{"compound": "Rb2MgF2I2", "space_group": "I4/mmm", "method": "SevenNet-0 (machine-learned potential)", "C44 [GPa]": 3.90, "ν (Hill average)": 0.275}
{"compound": "trigonal Mn3Pb3Se5Te", "space_group": "P3m1, no. 156", "method": "SevenNet-l3i5 (machine-learned potential)", "C44 [GPa]": 26.41, "ν (Hill average)": 0.325, "polycrystalline longitudinal sound velocity [km s⁻¹]": 3.334, "polycrystalline shear wave velocity [km s⁻¹]": 1.698, "Debye temperature (elastic) [K]": 191.5}